DFT results

## Co [No. 194], freestanding [2-1-10]-oriented nanowire, 1.27 nm in diameter,, 30-atom repeat unit, axial transport at 300 K
r2SCAN on rescaled PBEsol geometries results
remark: not checked against measurements; the k-mesh may miscount a channel
conductance in the ballistic limit (Fermi energy shifted by -0.2 eV): 17.7 G₀
conductance in the ballistic limit (Fermi energy shifted by -0.1 eV): 19.3 G₀
conductance in the ballistic limit (Fermi energy shifted by +0.1 eV): 20.7 G₀
conductance in the ballistic limit (Fermi energy shifted by +0.2 eV): 22.2 G₀

## molybdenum silicide MoSi2 [No. 139], freestanding [110]-oriented nanowire, 0.82 nm in diameter,, 18 atoms/cell, cell formula Mo6Si12, 300 K, I ∥ wire axis
RPBE on rescaled r2SCAN geometries results
remark: not checked against measurements; functionals differ widely on its moments; its moments gain little, and may vanish with more k-points
G_ball: 5.88 G₀
Sharvin conductance per unit cross section G_Sh/A: 0.843 ×10¹⁵ S/m²
bulk-normalized ballistic conductance per area: 7.28
σ/σ_bulk in the constant relaxation time approximation with τ = τ_bulk: 5.25

## iridium silicide IrSi [No. 62], freestanding [010]-oriented nanowire, 0.58 nm in diameter,, 6 atoms/cell, cell formula Ir3Si3, 300 K, I ∥ wire axis
PBEsol on rescaled r2SCAN geometries results
remark: not checked against measurements; its moments gain little, and may vanish with more k-points
conductance in the ballistic limit (Fermi energy shifted by -0.2 eV): 2.11 G₀
conductance in the ballistic limit (Fermi energy shifted by -0.1 eV): 2.14 G₀
conductance in the ballistic limit (Fermi energy shifted by +0.1 eV): 2.17 G₀
conductance in the ballistic limit (Fermi energy shifted by +0.2 eV): 2.80 G₀

## Nb [No. 229], freestanding [100]-oriented nanowire, 1.52 nm in diameter,, 33-atom repeat unit, axial transport at 300 K
PBEsol on rescaled r2SCAN geometries results
remark: not checked against measurements; functionals differ widely on its moments; its moments gain little, and may vanish with more k-points; the k-mesh may miscount a channel
conductance in the ballistic limit (Fermi energy shifted by -0.2 eV): 28.1 G₀
conductance in the ballistic limit (Fermi energy shifted by -0.1 eV): 25.2 G₀
conductance in the ballistic limit (Fermi energy shifted by +0.1 eV): 23.6 G₀
conductance in the ballistic limit (Fermi energy shifted by +0.2 eV): 23.5 G₀

## Ru [No. 194], freestanding [10-10]-oriented nanowire, 0.94 nm in diameter,, 24-atom repeat unit, axial transport at 300 K
PBEsol on rescaled r2SCAN geometries results
remark: not checked against measurements; functionals differ widely on its moments
conductance in the ballistic limit (Fermi energy shifted by -0.2 eV): 6.48 G₀
conductance in the ballistic limit (Fermi energy shifted by -0.1 eV): 6.92 G₀
conductance in the ballistic limit (Fermi energy shifted by +0.1 eV): 6.47 G₀
conductance in the ballistic limit (Fermi energy shifted by +0.2 eV): 5.17 G₀

## intermetallic Al3Sc [No. 221], freestanding [111]-oriented nanowire, 0.93 nm in diameter,, 28 atoms/cell, cell formula Al21Sc7, 300 K, I ∥ wire axis
RPBE on rescaled r2SCAN geometries results
remark: not checked against measurements; the k-mesh may miscount a channel; run without spin, though it may be magnetic
G_ball: 2.43 G₀
Sharvin conductance per unit cross section G_Sh/A: 0.272 ×10¹⁵ S/m²
bulk-normalized ballistic conductance per area: 0.508
σ/σ_bulk in the constant relaxation time approximation with τ = τ_bulk: 0.156

## ruthenium silicide RuSi [No. 221], freestanding [110]-oriented nanowire, 0.78 nm in diameter,, 16 atoms/cell, cell formula Ru8Si8, 300 K, I ∥ wire axis
RPBE on rescaled r2SCAN geometries results
remark: not checked against measurements
G_ball: 5.89 G₀
Sharvin conductance per unit cross section G_Sh/A: 0.928 ×10¹⁵ S/m²
bulk-normalized ballistic conductance per area: 2.10
σ/σ_bulk in the constant relaxation time approximation with τ = τ_bulk: 0.838
majority-spin ballistic conductance fraction G_maj/(G_maj + G_min): 41 %

## intermetallic TiAl [No. 123], freestanding [001]-oriented nanowire, 0.95 nm in diameter,, indices of the four-atom cell, 18 atoms per repeat, as Al9Ti9, 300 K, current along the wire
PBEsol on rescaled r2SCAN geometries results
remark: not checked against measurements
conductance in the ballistic limit (Fermi energy shifted by -0.2 eV): 4.01 G₀
conductance in the ballistic limit (Fermi energy shifted by -0.1 eV): 3.79 G₀
conductance in the ballistic limit (Fermi energy shifted by +0.1 eV): 4.14 G₀
conductance in the ballistic limit (Fermi energy shifted by +0.2 eV): 3.27 G₀

## tungsten silicide WSi2 [No. 139], freestanding [100]-oriented nanowire, 1.26 nm in diameter,, 30 atoms/cell, cell formula W10Si20, 300 K, I ∥ wire axis
RPBE on rescaled r2SCAN geometries results
remark: not checked against measurements
conductance in the ballistic limit (Fermi energy shifted by -0.2 eV): 7.59 G₀
conductance in the ballistic limit (Fermi energy shifted by -0.1 eV): 6.66 G₀
conductance in the ballistic limit (Fermi energy shifted by +0.1 eV): 6.62 G₀
conductance in the ballistic limit (Fermi energy shifted by +0.2 eV): 8.08 G₀

## NbP [I41md], free-standing 0.93 nm diameter [110] nanowire, 20 atoms per repeat, as Nb10P10, 300 K, current along the wire
PBEsol + non-self-consistent spin-orbit coupling on rescaled r2SCAN geometries results
remark: not checked against measurements; partly reconstructed from the ideal cut; functionals differ widely on its moments; the k-mesh may miscount a channel
G_ball: 4.47 G₀
Sharvin conductance per unit cross section G_Sh/A: 0.519 ×10¹⁵ S/m²
bulk-normalized ballistic conductance per area: 8.04
σ/σ_bulk in the constant relaxation time approximation with τ = τ_bulk: 4.16

## cobalt silicide CoSi2 [No. 225], freestanding [110]-oriented nanowire, 0.46 nm in diameter,, 5 atoms/cell, cell formula Co2Si3, 300 K, I ∥ wire axis
PBEsol on rescaled r2SCAN geometries results
remark: not checked against measurements; functionals differ widely on its moments; very sensitive to the Fermi level
conductance in the ballistic limit (Fermi energy shifted by -0.2 eV): 3.89 G₀
conductance in the ballistic limit (Fermi energy shifted by -0.1 eV): 3.95 G₀
conductance in the ballistic limit (Fermi energy shifted by +0.1 eV): 1.40 G₀
conductance in the ballistic limit (Fermi energy shifted by +0.2 eV): 2.53 G₀

## intermetallic PtAl [No. 198], freestanding [110]-oriented nanowire, 0.46 nm in diameter,, 8 atoms/cell, cell formula Al4Pt4, 300 K, I ∥ wire axis
r2SCAN results
remark: not checked against measurements; partly reconstructed from the ideal cut; gapped, so only thermal carriers conduct and the value is very unsure
G_ball: 0.0071 G₀
Sharvin conductance per unit cross section G_Sh/A: 0.0033 ×10¹⁵ S/m²
bulk-normalized ballistic conductance per area: 0.0167
σ/σ_bulk in the constant relaxation time approximation with τ = τ_bulk: 0.0083

## Ag [No. 225], freestanding [110]-oriented nanowire, 0.78 nm in diameter,, 8-atom repeat unit, axial transport at 300 K
PBEsol on rescaled r2SCAN geometries results
remark: not checked against measurements
conductance in the ballistic limit (Fermi energy shifted by -0.2 eV): 5.98 G₀
conductance in the ballistic limit (Fermi energy shifted by -0.1 eV): 6.00 G₀
conductance in the ballistic limit (Fermi energy shifted by +0.1 eV): 5.68 G₀
conductance in the ballistic limit (Fermi energy shifted by +0.2 eV): 5.07 G₀

## Ir [Fm-3m], free-standing 0.45 nm diameter [110] nanowire, 3 atoms per repeat, 300 K, current along the wire
r2SCAN results
remark: not checked against measurements; the relaxation wasn't fully converged; magnetic here, unlike the bulk, perhaps spuriously; functionals differ widely on its moments; very sensitive to the Fermi level; a lower magnetic state may have been missed
conductance in the ballistic limit (Fermi energy shifted by -0.2 eV): 4.17 G₀
conductance in the ballistic limit (Fermi energy shifted by -0.1 eV): 3.77 G₀
conductance in the ballistic limit (Fermi energy shifted by +0.1 eV): 1.65 G₀
conductance in the ballistic limit (Fermi energy shifted by +0.2 eV): 2.62 G₀

## tungsten carbide WC [No. 187], freestanding [2-1-10]-oriented nanowire, 0.85 nm in diameter,, 16 atoms/cell, cell formula W8C8, 300 K, I ∥ wire axis
RPBE on rescaled r2SCAN geometries results
remark: not checked against measurements; functionals differ widely on its moments; its moments gain little, and may vanish with more k-points
conductance in the ballistic limit (Fermi energy shifted by -0.2 eV): 5.21 G₀
conductance in the ballistic limit (Fermi energy shifted by -0.1 eV): 6.20 G₀
conductance in the ballistic limit (Fermi energy shifted by +0.1 eV): 5.69 G₀
conductance in the ballistic limit (Fermi energy shifted by +0.2 eV): 6.93 G₀

## zirconium nitride ZrN [No. 225], freestanding [100]-oriented nanowire, 0.63 nm in diameter,, 12 atoms/cell, cell formula Zr6N6, 300 K, I ∥ wire axis
PBEsol + non-self-consistent spin-orbit coupling on rescaled r2SCAN geometries results
remark: not checked against measurements
conductance in the ballistic limit (Fermi energy shifted by -0.2 eV): 3.11 G₀
conductance in the ballistic limit (Fermi energy shifted by -0.1 eV): 3.81 G₀
conductance in the ballistic limit (Fermi energy shifted by +0.1 eV): 4.06 G₀
conductance in the ballistic limit (Fermi energy shifted by +0.2 eV): 4.79 G₀

## Os [No. 194], freestanding [2-1-10]-oriented nanowire, 0.63 nm in diameter,, 6-atom repeat unit, axial transport at 300 K
r2SCAN results
remark: not checked against measurements; its moments are unsure; another spin state competes
G_ball: 4.74 G₀
Sharvin conductance per unit cross section G_Sh/A: 1.20 ×10¹⁵ S/m²
bulk-normalized ballistic conductance per area: 1.02
σ/σ_bulk in the constant relaxation time approximation with τ = τ_bulk: 0.455

## palladium silicide Pd2Si [No. 189], freestanding [0001]-oriented nanowire, 0.96 nm in diameter,, 18 atoms/cell, cell formula Pd12Si6, 300 K, I ∥ wire axis
PBEsol + non-self-consistent spin-orbit coupling on rescaled r2SCAN geometries results
remark: not checked against measurements
G_ball: 6.61 G₀
Sharvin conductance per unit cross section G_Sh/A: 0.713 ×10¹⁵ S/m²
bulk-normalized ballistic conductance per area: 1.50
σ/σ_bulk in the constant relaxation time approximation with τ = τ_bulk: 1.23

## tantalum nitride TaN [No. 187], freestanding [2-1-10]-oriented nanowire, 0.61 nm in diameter,, 8 atoms/cell, cell formula Ta4N4, 300 K, I ∥ wire axis
RPBE on rescaled r2SCAN geometries results
remark: not checked against measurements
G_ball: 3.00 G₀
Sharvin conductance per unit cross section G_Sh/A: 0.777 ×10¹⁵ S/m²
bulk-normalized ballistic conductance per area: 18.8
σ/σ_bulk in the constant relaxation time approximation with τ = τ_bulk: 20.3
proportion of the ballistic conductance G_bal in the spin channel with the higher transmission: 50 %

## Al [No. 225], freestanding [110]-oriented nanowire, 0.76 nm in diameter,, 8-atom repeat unit, axial transport at 300 K
PBEsol on rescaled r2SCAN geometries results
remark: not checked against measurements
G_ball: 11.6 G₀
Sharvin conductance per unit cross section G_Sh/A: 1.96 ×10¹⁵ S/m²
bulk-normalized ballistic conductance per area: 1.35
σ/σ_bulk in the constant relaxation time approximation with τ = τ_bulk: 1.00

## Ta [Im-3m], free-standing 0.49 nm diameter [111] nanowire, 3 atoms per repeat, 300 K, current along the wire
PBEsol + non-self-consistent spin-orbit coupling on rescaled r2SCAN geometries results
remark: not checked against measurements; functionals differ widely on its moments; run without spin, though it may be magnetic
conductance in the ballistic limit (Fermi energy shifted by -0.2 eV): 3.89 G₀
conductance in the ballistic limit (Fermi energy shifted by -0.1 eV): 3.20 G₀
conductance in the ballistic limit (Fermi energy shifted by +0.1 eV): 3.49 G₀
conductance in the ballistic limit (Fermi energy shifted by +0.2 eV): 4.30 G₀

## titanium silicide TiSi [No. 62], freestanding [010]-oriented nanowire, 0.85 nm in diameter,, 14 atoms/cell, cell formula Ti7Si7, 300 K, I ∥ wire axis
r2SCAN results
remark: not checked against measurements; magnetic here, unlike the bulk, perhaps spuriously
G_ball: 2.50 G₀
Sharvin conductance per unit cross section G_Sh/A: 0.341 ×10¹⁵ S/m²
bulk-normalized ballistic conductance per area: 1.36
σ/σ_bulk in the constant relaxation time approximation with τ = τ_bulk: 0.845
majority-spin ballistic conductance fraction G_maj/(G_maj + G_min): 57 %

## NiSi2 [Fm-3m], free-standing 1.66 nm diameter [100] nanowire, 90 atoms per repeat, as Ni30Si60, 300 K, current along the wire
PBEsol on rescaled r2SCAN geometries results
remark: not checked against measurements; the k-mesh may miscount a channel
conductance in the ballistic limit (Fermi energy shifted by -0.2 eV): 10.9 G₀
conductance in the ballistic limit (Fermi energy shifted by -0.1 eV): 10.7 G₀
conductance in the ballistic limit (Fermi energy shifted by +0.1 eV): 10.5 G₀
conductance in the ballistic limit (Fermi energy shifted by +0.2 eV): 11.0 G₀

## intermetallic RuAl [No. 221], freestanding [110]-oriented nanowire, 0.57 nm in diameter,, 8 atoms/cell, cell formula Al4Ru4, 300 K, I ∥ wire axis
r2SCAN results
remark: not checked against measurements; magnetic here, unlike the bulk, perhaps spuriously; functionals differ widely on its moments; its moments gain little, and may vanish with more k-points
conductance in the ballistic limit (Fermi energy shifted by -0.2 eV): 2.10 G₀
conductance in the ballistic limit (Fermi energy shifted by -0.1 eV): 1.90 G₀
conductance in the ballistic limit (Fermi energy shifted by +0.1 eV): 3.24 G₀
conductance in the ballistic limit (Fermi energy shifted by +0.2 eV): 3.81 G₀